Calculated properties

With optB86b-vdW, we obtain for vanadium digermanide (VGe2) (P6_222) (+2% biaxial strain in the (0001) plane, other dimensions held) (remark: doubtful: the average over energy may be far from the value at the Fermi level itself, and can even change the other way) a D(E) averaged from about 0.2 eV below to about 0.2 eV above E_F of 0.624 states/eV per atom.
Calculations on PtVMoTe6 (Cm) with OFR2 yield a D(E) averaged from about 0.2 eV below to about 0.2 eV above E_F of 0.349 states/eV per atom.